Ti in place of one Si atom 4.5 Å below the Si-terminated hexagonal MoSi2(10-11) surface
functional: r2SCAN+rVV10 on rescaled rev-vdW-DF2 geometries
remark: the same calculation in rev-vdW-DF2 missed its lab check on pure metals
formation energy of substitutional Ti on the Si site (referenced to the elemental solids): 0.50 eV